First-principles data

Calculations on a surface Al atom (bonded to 5 O; 2.4 Å below the adsorbate-free surface's top heavy atom) beside reacted BCl3 (split into BCl2 (on Al and O) and Cl (on Al)) on bare a-Al$_2$O$_3$ (surface coverage 0.90 nm⁻²) with r2SCAN on r2SCAN+rVV10 geometries (remark: one small patch, and a learned potential made the glass; other products may be lower) yield a ground-state q$_{Bader}$(Al) of 2.51 e and a net Bader charge of the core-ionized aluminum atom, core-hole charge included of 2.97 e.